First-principles data

Formula & Symmetry & Method & Result \\
\hline
FeNi7 & Fm-3m & PBEsol & lowest optical phonon frequency at Γ (imaginary shown as negative) 144.8 cm⁻¹ \\
ZrNb2Si2 & P4/mbm & r2SCAN & phonon contribution to the basal-plane electrical resistivity at 300 K 31.73 micro-ohm cm; phonon-limited electrical resistivity ρ$_c$ at 300 K 19.61 micro-ohm cm; total EPC strength λ 0.174; mean free path l$_e$ of conduction electrons at 300 K 12.23 nm \\